AlNiCuHf [No. 216]; r²SCAN; resistivity ρ at 300 K 29.1 uOhm cm
Al$_{2}$YLa [No. 38], in the unit cell of LaYGa$_{2}$; GGA-PBEsol; resistivity ρ at 300 K 94.9 uOhm cm